Calculated properties

With PET-MAD-S 1.6 (machine-learned potential), we obtain for CSi3 (No. 115) (remark: doubtful: the cell and its end members may not have kept one structure) a ΔE_mix vs. Fd-3m C and Fd-3m Si of 226.1 meV atom⁻¹.

With PBE, we obtain for CSi7 (No. 215) (remark: doubtful: it includes the strain energy of another functional's geometry) a ΔE_mix vs. Fd-3m C and Fd-3m Si of 171.9 meV atom⁻¹.

With Tersoff (force field), we obtain for SiC3 (P-4m2) (remark: doubtful: the cell and its end members may not have kept one structure) a ΔE_mix vs. Fd-3m C and Fd-3m Si of 300.8 meV atom⁻¹.